{"compound": "MoCl5* + Al* → MoCl4* + AlCl* step on the (110) surface of Mo", "method": "RPBE//rev-vdW-DF2", "remark": "close to its periodic image, so may depend on the cell's size; only an estimate, as no saddle converged; further bonds break past the saddle", "ΔE‡ from the separately adsorbed reactants [eV]": 0.47}
{"compound": "Si(100)-p(2×2) (clean, buckled dimers)", "system": "C atom (bonded to 3 H and C) of intact adsorbed acetic acid, coverage 0.85 per nm²", "method": "r2SCAN ΔSCF on r2SCAN+rVV10 geometries", "remark": "not checked against measurements", "C 1s core-level shift with respect to C bound to 3 H and another C in gaseous AcOH [eV]": -2.13, "initial-state contribution to the C 1s core-level shift relative to C bonded to 3 H and C in gas-phase AcOH [eV]": -0.15, "C 1s BE shift due to final-state effects (ref. C bound to 3 H and C in AcOH vapour) [eV]": -1.98}
{"compound": "isolated slab of 8 cation layers cleaved from bulk α-Al2O3 (corundum, R-3c) along the (0001) plane", "system": "indexed on a 4.8 × 4.8 × 13.0 Å cell, with 2 HF taken up on each face per 20 Å² cell", "method": "one-shot HSE06 on r2SCAN+rVV10 orbitals and geometries", "remark": "not checked against measurements; sensitive to the arrangement of H", "ionisation energy change ΔIE from the bare film (bulk band-edge reference, two-face average) [eV]": -0.16}
{"compound": "AlRh", "space_group": "Pm-3m, No. 221", "system": "freestanding (110) thin film (t = 0.63 nm), 3 atomic layers", "method": "RPBE on rescaled r2SCAN geometries", "remark": "not checked against measurements", "excess energy with respect to bulk at 0 K [eV per atom]": 0.451, "excess energy normalized by the nominal surface area at 0 K [J/m2]": 1.68}
{"compound": "second transition state in the aqueous cleavage of the Si-O bond of Si(OSiH3)2(CH3)-OSiH3 (a cluster model of a low-k organosilicate) by NH3", "system": "3 further explicit waters, etchant at 1 mol/L, associative path; at this point: Si-O breaks", "method": "ωB97M-V/SMD//B3LYP-D4", "Si-O Wiberg bond order (bond to the leaving group)": 0.17, "IAO net charge q(Si) of the central atom [e]": 1.78, "leaving-oxygen IAO charge [e]": -1.03}
{"compound": "O vacancy holding two H in amorphous In-Zn oxide (In:Zn = 1:3)", "system": "Fermi level at the conduction band minimum, against ½O2 and ½H2", "method": "DD-PBE0", "remark": "a learned potential made the glass; not checked against measurements", "site-to-site variation (standard deviation) of ΔHf for the defect with charge +2 [eV]": 0.40, "site-to-site variation (standard deviation) of ΔHf for the defect with charge 0 [eV]": 0.29}
{"compound": "a-SiO2-coated a-InGaZnO4 (model structure 2)", "system": "added F atom (bonded to 1 Ga at 1.86 Å and 1 Zn at 2.06 Å with an angle of 126°; 3.9 Å into the amorphous InGaZnO4 from the interface) at an O vacancy with added 2 F (charge 0; 2.9 Å into the amorphous InGaZnO4 from the interface) in a stack", "method": "HSE06", "remark": "one small model of the interface; includes a wider rearrangement of the stack", "ground-state F partial charge from intrinsic atomic orbitals [e]": -0.59}
{"compound": "180° domain boundary on (10-10) in wurtzite CdS", "system": "the zigzag inversion boundary IDB*", "method": "r2SCAN+rVV10", "remark": "this method missed its lab check", "excess thickness due to the domain wall [pm]": 10}
{"compound": "gas-phase dissociative ionization e⁻ + GaMe2(OMe) → GaMe2⁺ + OCH3 + 2 e⁻", "method": "r2SCAN-D4//ωB97X-D3(BJ)", "remark": "not checked against measurements", "thermodynamic threshold energy at 0 K [eV]": 9.86}
{"compound": "a-SiO2 (4.1 OH/nm²)", "system": "reaction Ru(C6H6)(chd) → Ru(C6H6)* + chd (Ru(C6H6)(chd) = (benzene)(1,3-cyclohexadiene)ruthenium) at a full inhibitor layer of bis(dimethylamino)dimethylsilane (bound by SiMe2(NMe2)2 + H* → SiC4H12N* + C2H7N; 2.1 per nm²), less one molecule per cell,, 1.45 nm² cell", "method": "rev-vdW-DF2//r2SCAN+rVV10", "remark": "not checked against measurements; one patch of a glass that a learned potential made; other bonds change too; the reference layer relaxed to a lower form; the slab has a lower form", "reaction energy from the separated reactants to the separated products [eV]": 1.47}
{"compound": "O vacancy holding two H in amorphous In-Zn oxide (In:Zn = 1:5)", "system": "mean over sites", "method": "DD-PBE0", "remark": "a learned potential made the glass; not checked against measurements; a larger cell would probably lower r2SCAN's barrier at most sites", "smallest single-jump barrier from two H on metal atoms to one on a metal and one in an OH group in the 0 charge state [eV]": 1.21}
{"compound": "the gas-phase dissociative ionization e⁻ + SnMe2F → SnMe2⁺ + F + 2 e⁻", "method": "r2SCAN-D4//ωB97X-D3(BJ)", "remark": "not checked against measurements", "thermodynamic threshold energy at 0 K [eV]": 11.77}
{"compound": "In-Ga-Zn oxide (amorphous, 1:1:4 metal atomic ratio)", "system": "O atom (bonded to 2 In and 2 Zn; 3.37 Å from the defect) at an O vacancy holding two H (charge +2; as one H on metal and a hydroxyl; the missing O was bonded to 4 Zn; nearest metals Zn at 2.0 Å, Zn at 2.3 Å, Zn at 2.3 Å, Zn at 2.3 Å and Zn at 3.5 Å)", "method": "r²SCAN", "remark": "not checked against measurements; a learned potential made the glass; without the cell's charged background, about 0.2 eV higher per unit of positive charge; with the core hole its sign may differ", "initial-state O 1s core-level shift (CLS) from the mean O binding energy in the defect-free film [eV]": 0.18, "initial-state contribution to the O 1s binding energy shift, referenced to the same atom with no defect present [eV]": 0.04}
{"compound": "Y-substituted Ga0.75Sc0.25N in the zinc blende structure, with an Y cation site fraction of 12.5%", "system": "stress-free, one quasi-random Ga30Sc12Y6N48 cell", "method": "r²SCAN", "remark": "not checked against measurements", "energy relative to the wurtzite phase [meV per formula unit]": 76.7}
{"compound": "In-Ga-Zn oxide (amorphous, 1:3:2 metal atomic ratio)", "system": "O atom (bonded to 3 Ga; 3.29 Å from the defect) at an O vacancy holding one H (charge -1; as H on metal; the missing O was bonded to 1 In, 1 Ga and 2 Zn; nearest metals Zn at 1.4 Å, Ga at 1.6 Å, Zn at 2.3 Å, In at 2.4 Å and Ga at 3.4 Å)", "method": "r²SCAN", "remark": "such values missed their lab check; a learned potential made the glass; it may ionize in a larger cell; metals trap two of the electrons, and in HSE06 such forms are almost never as stable as charge +1; the sign means little, as η is near 1", "¹⁷O C_Q [MHz]": 4.73, "asymmetry parameter of the nuclear quadrupole interaction": 0.91}
{"compound": "In-Ga-Zn oxide (amorphous, 4:1:1 metal atomic ratio)", "system": "O atom (bonded to 2 In and 2 Zn; 2.89 Å from the defect) at an O vacancy holding one H (charge +1; as H on metal; the missing O was bonded to 3 In and 1 Ga; nearest metals In at 2.2 Å, In at 2.3 Å, Zn at 2.8 Å, In at 2.8 Å and Ga at 3.3 Å)", "method": "LAK on r2SCAN geometries", "remark": "such values missed their lab check; a learned potential made the glass", "¹⁷O C_Q [MHz]": 1.32}
{"compound": "bare Ir(111)", "system": "C atom (bonded to H, O and 2 C) of intact adsorbed iPrOH, coverage 0.98 per nm²", "method": "r2SCAN+rVV10", "C–H bond length [Å]": 1.10, "C–O bond length [Å]": 1.47, "C–C bond length [Å]": 1.51, "height relative to the topmost heavy atom of the surface before adsorption [Å]": 3.1}
{"compound": "aqueous Si-O scission with H3PO4 as the etching species (Si(OH)2F-OSi(OH)3 cluster for SiO2)", "system": "3 further explicit waters, etchant at 1 mol/L, associative path", "method": "PBE0-D3(BJ)/SMD//B3LYP-D4", "remark": "this method missed its lab check", "relative Gibbs energy of the post-reaction complex (25 °C, separated reactants as zero) [kJ/mol]": 25.0}
{"compound": "the aqueous cleavage of the Si-N bond of Si(OH)3-NHSi(CH3)3 (a cluster model of SiCN) by OH⁻", "system": "3 further explicit waters, etchant at 1 mol/L, associative path", "method": "PBE0-D3(BJ)/SMD//B3LYP-D4", "remark": "this method missed its lab check", "Gibbs free energy of the reactant complex relative to the separated reactants at 25 °C [kJ/mol]": -6.5, "Gibbs free energy of the first transition state (Si-O bond formation) relative to the separated reactants at 25 °C [kJ/mol]": 47.7, "relative free energy ΔG of the adduct IM1 at 25 °C (separated reactants taken as zero) [kJ/mol]": 31.2, "ΔG of TS2 vs. separated reactants (H transfer, 25 °C) [kJ/mol]": 54.0, "Gibbs free energy of the second intermediate (adduct) relative to the separated reactants at 25 °C [kJ/mol]": 35.5, "Gibbs energy ΔG at 25 °C of transition state 3 (silicon–nitrogen bond cleavage accompanied by hydrogen transfer) referenced to infinitely separated reactants [kJ/mol]": 39.9}
{"compound": "F-doped silicon oxide (SiOF) with 7 at.% F (amorphous Si36F8O68 model)", "system": "reaction Si-F + H2O → Si-OH + HF of one molecule with one Si-F bond, at one 1.58 Å bond picked as typical, with the attacked Si bonded to F at 1.58, O at 1.60, O at 1.61 and O at 1.61 Å, and the leaving F to 1 Si", "method": "r2SCAN+rVV10", "remark": "this method missed its lab check on reaction energies; the glass is a bond-switching model", "ΔEr (free gas + empty glass → reacted glass + free gaseous byproduct, < 0 if favorable) [eV]": 0.29}
{"compound": "gas-phase reaction [AlH2(SMe)]2 → 2 AlH2(SMe)", "method": "a collision-limit estimate on r2SCAN-D4//PBE0-D3(BJ)", "remark": "not checked against measurements", "upper limit of log10 k∞ (k∞ in s⁻¹) at 200 °C": -1.5, "upper limit of log10 k∞ (k∞ in s⁻¹) at 300 °C": 2.2, "upper limit of log10 k∞ (k∞ in s⁻¹) at 400 °C": 4.7}
{"compound": "β-Si3N4", "space_group": "P63/m, No. 176", "system": "Zr-for-Si substitution (ZrSi), neutral, 1e20 defects/cm³", "method": "r2SCAN + T-matrix and Boltzmann transport", "remark": "this method missed its lab check; this method makes the pure crystal's conductivity far too high", "avg. phonon-defect scattering rate (ΔM only, f = 2 THz) [ns⁻¹]": 0.79, "avg. phonon-defect scattering rate (ΔM only, f = 3 THz) [ns⁻¹]": 6.8, "avg. phonon-defect scattering rate (ΔM only, f = 4 THz) [ns⁻¹]": 23, "avg. phonon-defect scattering rate (ΔM only, f = 6 THz) [ns⁻¹]": 150, "avg. phonon-defect scattering rate (ΔM only, f = 8 THz) [ns⁻¹]": 89, "avg. phonon-defect scattering rate (ΔM only, f = 12 THz) [ns⁻¹]": 59}
{"compound": "bixbyite In2O3", "system": "P-for-O substitution (PO), charge +1, C1 symmetry, local vibrational mode: the only one, mainly a stretch of O-P", "method": "RPBE at r2SCAN's lattice", "remark": "its lab check passed, but had no case like this", "ω_harm [cm^-1]": 719}
{"compound": "the reaction SiH3* → SiH2* + H* on Ni/Si-terminated NiSi(111)", "method": "optB88-vdW//rev-vdW-DF2", "remark": "the same calculation in rev-vdW-DF2 missed its lab check", "activation energy from the adsorbed reactant [eV]": 0.54}
{"compound": "ring-opening of surface-bound cyclo[CCCHCHCH] into CHCHCCCH* on the cobalt/silicon-terminated (100) facet of CoSi", "method": "rev-vdW-DF2", "remark": "this method missed its lab check; the saddle has no imaginary mode on a rigid slab", "activation energy from the adsorbed reactant [eV]": 1.25}
{"compound": "Pd on N's site in free-standing monolayer h-BN", "method": "r2SCAN+rVV10 + spin-orbit coupling", "remark": "the conduction band edge is a weakly bound state; such values missed their lab check", "(0/+) CTL below the CBM [eV]": 3.41, "(−/0) CTL below the CBM [eV]": 0.73}
{"compound": "amorphous HfO2 with 6.7 OH per nm²", "system": "methoxytrimethylsilane adsorbed, 1.19 nm² cell", "method": "optB88-vdW//r2SCAN+rVV10", "remark": "not checked against measurements; one patch of a glass that a learned potential made", "energy change on adsorption of the intact molecule (negative if bound) [eV]": -1.32}
{"compound": "electron-impact ion-pair formation from gas-phase InBr2 giving InBr⁺ and Br⁻", "method": "PBE0-D3(BJ)//ωB97X-D3(BJ)", "remark": "not checked against measurements", "thermodynamic threshold energy at 0 K [eV]": 7.42}
{"compound": "aqueous conversion of [Cu(C10H12N2O8)(H2O)]³⁻ (distorted trigonal bipyramidal, singlet, ligand bound by 2 amine N and 2 carboxyl O) to [Cu(C10H12N2O8)(H2O)]³⁻ (trigonal bipyramidal, singlet, ligand bound by 2 amine N and 2 carboxyl O)", "system": "ligand, in any protonation state: ethylenediaminetetraacetate", "method": "ωB97M-V/SMD//B3LYP-D4 with no outer waters", "remark": "not checked against measurements", "standard Gibbs energy change (ΔG°, 25 °C) [kJ/mol]": 4.1}
{"compound": "amorphous In-Ga-Zn oxide (In:Ga:Zn = 5:1:3)", "system": "In atom (with a share of the trapped electrons; neighbours O at 2.22, 2.27, 2.29, 2.31 and 2.31 Å; nearest metal Zn at 2.68 Å; 4.77 Å from the defect) at interstitial H (charge -1; as a hydroxyl; nearest metals Zn at 2.4 Å, Zn at 2.4 Å, In at 2.7 Å, In at 2.7 Å and Ga at 2.7 Å)", "method": "r2SCAN ΔSCF", "remark": "not checked against measurements; a learned potential made the glass; it may ionize in a larger cell; metals trap two of the electrons, and in HSE06 such forms are almost never as stable as charge +1; without the cell's charged background, about 0.2 eV higher per unit of positive charge", "In 3d core-level shift (CLS) from the mean In binding energy in the pristine film [eV]": -0.43}
{"compound": "AlNi", "space_group": "Pm-3m, No. 221", "system": "vacancy on the Al sublattice at the (110) antiphase domain boundary, with a shift of 1/2[1-11], after sliding sideways from the ideal structure", "method": "RPBE on r2SCAN geometries", "remark": "not checked against measurements", "segregation energy at the site closest to the fault plane (negative = bound) [eV]": -0.195}
{"compound": "gaseous CF2=CH", "system": "name: 2,2-difluorovinyl radical", "method": "CCSD(T)//ωB97X-D3(BJ)", "remark": "not checked against measurements", "ionisation energy (vertical) [eV]": 10.82, "EA_vert [eV]": 1.26, "anion VDE [eV]": 2.56}